InAlP2:Mg (P-4m2, [Mg] = 6.8×10²⁰ cm⁻³, 6.25% of Al sites), ordered alloy, periodically repeated neutral dopants, lattice constants fixed at the undoped r2SCAN values, no SOC; LAK on r2SCAN geometries (remark: not checked against measurements); height of the conduction valley at 0.21 of the Γ-to-Z distance above the conduction band minimum in the pristine host: 0.137 eV; doped-minus-undoped energy of the conduction valley at 0.21 of the way from Γ to Z relative to the conduction band edge: 0.003 eV; energy of the R conduction valley above the CBM, undoped host: 0.323 eV; doping-induced change in the R conduction-valley energy relative to the CBM: -0.018 eV
gallium monophosphide (GaP) [No. 216], silicon on the phosphorus sublattice at the P core of an undissociated 60° perfect dislocation, Burgers vector 1/2⟨110⟩, line along ⟨110⟩, glide plane (111), core structure: glide set, with a 5/7 ring and a single period, one defect per 15.4 Å of line; r2SCAN (remark: not checked against measurements); 0/-1 charge-state transition energy in the bulk crystal, away from the dislocation, referenced to the bulk valence band edge: 0.08 eV
clean InN(0001)-(2×2) surface with In adatoms, reaction Al(CH3)3(g) → Al(CH3)2* + CH3* (dissociative adsorption; Al(CH3)2 goes to the In rest atom and CH3 to the In adatom) at an adatom and the nearest rest atom (bare In and bare In), surface cell area 1.30 nm²; transition-state theory on HSE06-D3(BJ)//r2SCAN+rVV10 (remark: r2SCAN+rVV10 missed its lab check on barriers; this method's largest rise lies between other states); log10 k (s⁻¹) for barrier crossing from the adsorbed state, 400 °C: 12.2
reaction SiCl* → Cl* + Si* on Si-terminated tetragonal WSi2(112) precovered with 14.5 Si per nm², 1.24 nm² surface supercell; r2SCAN+rVV10//rev-vdW-DF2 (remark: not checked against measurements; the surface itself rearranges; the layer rearranges into a lower form than its reference; the search may have missed a lower arrangement of the layer); ΔEr (each adsorbed species calculated separately): -0.19 eV